Computed values

compound; system; theory; remark; result
clean molybdenum (110) surface; "HfCl4 adsorbed on a full inhibitor layer of aniline (bound by aniline → C6H6N* + ½ H2; 2.6 per nm²), at a gas pressure of 10 Pa, in a 1.54 nm² simulation cell"; transition-state theory on optB88-vdW//r2SCAN+rVV10; "not checked against measurements; with estimated vibrations"; log10 of the equilibrium fractional coverage by the intact molecule, ignoring reactions (250 °C) -7.4
dried amorphous SiO2, with strained, exposed Si and 1.4 free OH per nm²; MoOCl4 adsorbed, 1.45 nm² cell, gas at 10 Pa; transition-state theory on ωB97M-V//r2SCAN+rVV10; "not checked against measurements; one patch of a glass that a learned potential made; the slab has a lower form"; log10 of the equilibrium fractional coverage by the intact molecule, ignoring reactions (250 °C) -5.8
a-Si₃N₄ with an areal density of 4.3 per nm² for NH₂ and 4.3 per nm² for NH; "bis(tert-butylimido)bis(dimethylamido)molybdenum adsorbed on a full inhibitor layer of acetic acid (bound by AcOH + NH2* → C2H3O2* + NH3; 4.3 per nm²), less one molecule per cell,, at a gas pressure of 10 Pa, in a 1.16 nm² simulation cell"; transition-state theory on r2SCAN+rVV10; "not checked against measurements; one patch of a glass that a learned potential made; the slab has a lower form; with estimated vibrations"; log10 of the equilibrium fractional coverage by the intact molecule, ignoring reactions (250 °C) -7.2
unpassivated a-Al₂O₃ slab without adsorbates; methoxo(methyl)bis(methylcyclopentadienyl)hafnium adsorbed, at a gas pressure of 10 Pa, in a 1.11 nm² simulation cell; transition-state theory on r2SCAN+rVV10; "one patch of a glass that a learned potential made; the adsorbed molecule has a nearly broken bond"; log10 of the equilibrium fractional coverage by the intact molecule, ignoring reactions (250 °C) 0.0
clean ruthenium (0001) surface; "(1,3-cyclohexadiene)(p-cymene)ruthenium adsorbed on a full inhibitor layer of acetic acid (bound by AcOH → C2H3O2* + ½ H2; 7.6 per nm²), at a gas pressure of 10 Pa, in a 1.57 nm² simulation cell"; transition-state theory on optB88-vdW//r2SCAN+rVV10; "not checked against measurements; with estimated vibrations"; log10 of the equilibrium fractional coverage by the intact molecule, ignoring reactions (250 °C) -8.7
clean tungsten (110) surface; "MoCl5 adsorbed on a full inhibitor layer of C6H6 (bound by C6H6 → C6H5* + ½ H2; 2.7 per nm²), less one molecule per cell,, at a gas pressure of 10 Pa, in a 1.48 nm² simulation cell"; transition-state theory on r2SCAN+rVV10; "not checked against measurements; with estimated vibrations"; log10 of the equilibrium fractional coverage by the intact molecule, ignoring reactions (400 °C) 0.0
bare TiN(100); "MoCl5 adsorbed on a full inhibitor layer of aniline (bound by aniline → C6H6N* + ½ H2; 4.5 per nm²), less one molecule per cell,, 1.78 nm² cell, gas at 10 Pa"; transition-state theory on r2SCAN+rVV10; "not checked against measurements; the adsorbed precursor is ionized, so this holds only at about one per cell; with estimated vibrations"; log10 of the equilibrium fractional coverage by the intact molecule, ignoring reactions (400 °C) -1.5
non-crystalline HfO₂ with 6.7 surface OH groups per square nanometer; "methoxo(methyl)bis(methylcyclopentadienyl)hafnium adsorbed on a full inhibitor layer of bis(dimethylamino)dimethylsilane (bound by SiMe2(NMe2)2 + H* → SiC4H12N* + C2H7N; 1.7 per nm²), less one molecule per cell,, at a gas pressure of 10 Pa, in a 1.19 nm² simulation cell"; transition-state theory on HSE06-D3(BJ)//r2SCAN+rVV10; "not checked against measurements; one patch of a glass that a learned potential made; with estimated vibrations"; log10 of the equilibrium fractional coverage by the intact molecule, ignoring reactions (250 °C) -0.2
hydroxylated m-ZrO₂(-111), bridging OH coverage 4.5 nm⁻²; "bis(ethylcyclopentadienyl)ruthenium adsorbed on a full inhibitor layer of (dimethylamino)trimethylsilane (bound by SiMe3(NMe2) + H* → SiC3H9* + C2H7N; 3.0 per nm²), less one molecule per cell,, at a gas pressure of 10 Pa, in a 1.33 nm² simulation cell"; transition-state theory on rev-vdW-DF2//r2SCAN+rVV10; "not checked against measurements; with estimated vibrations"; log10 of the equilibrium fractional coverage by the intact molecule, ignoring reactions (250 °C) -7.5
clean copper (111) surface; "tetrakis(dimethylamido)hafnium adsorbed on a full inhibitor layer of butylamine (bound by BuNH2 → C4H10N* + ½ H2; 6.1 per nm²), at a gas pressure of 10 Pa, in a 1.48 nm² simulation cell"; transition-state theory on optB88-vdW//r2SCAN+rVV10; "not checked against measurements; with estimated vibrations"; log10 of the equilibrium fractional coverage by the intact molecule, ignoring reactions (250 °C) -9.8